First-principles data

PET-OMat-S (machine-learned potential) gives the (10-10) surface of CrPtTe4 [P-3m1] (6.9 Å film) a γ_surf of 0.46 J/m².
MS2 gives an AlAs3Ga2(11-20) slab [P3m1, trigonal] (8.1 Å film) (remark: doubtful: it includes the strain energy of another functional's geometry) a γ_surf of 0.76 J/m².
PBE gives the (111) surface of Cu2O [Pn-3m] (10.0 Å film) a γ_surf of 0.74 J/m².
LDA gives an Al3AsP2(11-20) slab [P3m1, trigonal] (7.8 Å film) (remark: doubtful: it includes the strain energy of another functional's geometry) a γ_surf of 0.99 J/m².
PBE predicts that the (100) surface of BaHCl [P4/nmm] (10.9 Å film) (remark: doubtful: it includes the strain energy of another functional's geometry) has a γ_surf of 0.42 J/m².
PET-OMat-S (machine-learned potential) predicts that the (11-20) surface of GaAlP2 [P3m1] (7.6 Å film) has a γ_surf of 0.73 J/m².
PBEsol gives an orthorhombic strontium fluoride(001) slab (7.4 Å film) a γ_surf of 0.52 J/m². In experiments on SrF2 (fluorite, Fm-3m), the surface energy is 0.26 J/m² (controlled cleavage).
PBE predicts that a monoclinic nickel diphosphide(001) slab (7.3 Å film) (remark: doubtful: it includes the strain energy of another functional's geometry) has a γ_surf of 1.62 J/m².